Computed values

At the PBEsol level, a neutral Sc antisite on the Pd site (ScPd) in Ga$_{5}$PdSc (No. 123) (28-atom cell, from the pure elements) shows a formation energy E$_{f}$ of 2.1 eV. At the PBEsol level, a neutral Se antisite on the Pb site (SePb) (site 5 of 7) in Pb$_{7}$Se$_{3}$SnTe$_{5}$ (No. 1) (32-atom cell, from the pure elements) shows a formation energy E$_{f}$ of 1.9 eV.